Computed values

We ran ωB97X-D3(BJ) on gaseous LaPhCl2⁻ (doublet, rearranged, anion of: dichloro(phenyl)lanthanum) and found that its zero-point energy is 2.471 eV.
We ran ωB97X-D3(BJ) on gaseous NbCl4(OiPr) (name: tetrachloro(isopropoxo)niobium) and found that its zero-point energy is 2.853 eV.
When gaseous LaH(NMe2)2⁻ (doublet, anion of: bis(dimethylamido)hydridolanthanum) is calculated with ωB97X-D3(BJ), the zero-point energy is 4.466 eV.
When gaseous Sb(OH)(OiPr)2 (name: hydroxodiisopropoxoantimony) is calculated with ωB97X-D3(BJ), the zero-point energy is 5.741 eV.